Simulation summary

MoTlOI$_{4}$ in C2, 2D form, 3L by DFT-r2SCAN (remark: not the ground state) -> ionization potential 5.62 eV
KPbP(11$\bar{2}$0) in P6$_{3}$mc, 8.3 Å thick film by DFT-HSE06 -> ionization potential 3.37 eV
ScIrO$_{4}$(001) in P2$_{1}$/c, 3.5 Å thick film by r2SCAN+rVV10 -> ionization potential 6.27 eV
CdHgSeTe in R3m, (11-20) surface, 4.5 Å film by DFT-PBEsol -> ionization potential 5.34 eV
Cd3Zn2S2Te3 in Imm2, (100) surface, 6.4 Å film by r2SCAN+rVV10 -> ionization potential 5.24 eV
AcZnAsO in P4/nmm, (101) surface, 3.8 Å film by DFT-HSE06 -> ionization potential 4.06 eV
MgZn$_{2}$O$_{3}$(110) in C222$_{1}$, 12.9 Å thick film by DFT (LDA) -> ionization potential 6.44 eV
Hg$_{2}$STe(110) in I$\bar{4}$2d, 4.4 Å thick film by DFT-r2SCAN -> ionization potential 5.45 eV
SnTeS$_{4}$ in C2/m, 2D form, 1-layer slab by HSE12 -> ionization potential 6.39 eV
MgZn$_{2}$SSe$_{2}$(11$\bar{2}$0) in P3m1, 8.0 Å thick film by DFT-PBEsol -> ionization potential 5.91 eV
In$_{2}$AsSb(110) in I$\bar{4}$2d, 13.4 Å thick film by MS-B86bl -> ionization potential 4.62 eV
dicopper tin trisulfide, thin (010)-oriented layer, slab thickness of about 11 Å, indexed in the ordered cell, S atoms nearest the surface replaced with Se by MS0 -> ionization potential 4.52 eV